Computed values

RbInGe2Te6 (P1); r2SCAN+rVV10; formation energy per atom: -0.4 eV/atom
LuFeCo (Imma); PBE; formation energy per atom: -0.2 eV/atom
orthorhombic NaClO4 (Cmcm); r2SCAN; formation energy per atom: -0.7 eV/atom [observed: formation enthalpy -383.3 kJ/mol (298 K)]
Mn5SiC2 (Cmcm); r2SCAN; formation energy per atom: -0.1 eV/atom
TaRu3Si (Cmcm); PBE; formation energy per atom: -0.3 eV/atom
Rb2Fe(SO4)F2 (P-1); r2SCAN+U; formation energy per atom: -2.2 eV/atom
Fe5V3O12 (P21); r2SCAN+U; formation energy per atom: -2.0 eV/atom
Fe10N9 (P-4m2); r2SCAN; formation energy per atom: -0.1 eV/atom
calcium monophosphide (P-62m); PBE; formation energy per atom: -1.1 eV/atom
ZrHg (Pm-3m), no spin; r2SCAN; formation energy per atom: -0.2 eV/atom
Hf5GaTe2 (I4/mcm); r2SCAN+rVV10; formation energy per atom: -0.6 eV/atom
BeBN (Cmcm); r2SCAN; formation energy per atom: -0.7 eV/atom
TiMoCN (R3m); r2SCAN; formation energy per atom: -0.8 eV/atom
Na2FeO3 (Cmc21); r2SCAN; formation energy per atom: -1.6 eV/atom
Th3Ni2PtP4 (I-42d); r2SCAN; formation energy per atom: -1.2 eV/atom
KAgC2O5 (P-1); r2SCANh; formation energy per atom: -1.4 eV/atom